Computed values

When GdAlO3 (P3m1, #156) is calculated with PBE+D3(BJ), the net moment is 1.40 μB/atom.
When TaSiC2 (P3m1, #156) is calculated with PET-OMAD-S (machine-learned potential), the energy of formation is -0.03 eV/atom.